Calculated properties

Crystal; Space group; Method; Density of states within about 0.4 eV of the Fermi level [states/eV per atom]
monoclinic Hf3Ti3CN5; P2/m, monoclinic; GGA-PBEsol; 0.368